HSE06 hybrid DFT predicts that hexagonal Mo4InGeC2 (P-6m2) (remark: doubtful: it includes the strain energy of another functional's geometry) has an E_f of -0.1 eV/atom.

DFT-LDA gives orthorhombic ordered Hf0.5Zr0.5B2 (Immm) a calculated Eg of 0.0 eV.